Calculated properties

formula & symmetry & case & functional & remark & Seebeck coefficient (1e+18 cm⁻³ doping, 300 K) [μV/K] & Seebeck coefficient (1e+19 cm⁻³ doping, 300 K) [μV/K] & Seebeck coefficient (1e+20 cm⁻³ doping, 300 K) [μV/K] & Seebeck coefficient (1e+21 cm⁻³ doping, 300 K) [μV/K] \\
\hline
CaAu₂S₄O₁₆ & #12 & conduction electrons & r²SCAN + spin-orbit coupling & The electrons are so heavy that they may hop rather than move in bands, which the calculation assumes & -751 & -552 & -353 & -146 \\
HgZn2Se3 & Cc & holes & r²SCAN + spin-orbit coupling & The undoped crystal's own electrons and holes change the coefficient by 10 μV/K or more up to 10¹⁸ per cm³ at 900 K, and the second set's often at heavier doping and lower temperature too. Those values hang on the gap, and on giving electrons and holes the same relaxation time. r2SCAN usually makes a gap too narrow. HSE06 gives these bands a gap of 1.32 eV & 488 & 296 & 131 & 49 \\
C₈H₈CaO₈ & #2 & conduction electrons & HSE06 + spin-orbit coupling & - & -568 & -371 & -186 & -60 \\
LaSeF & #187 & p-type transport & HSE06 + spin-orbit coupling & - & 474 & 285 & 141 & 46 \\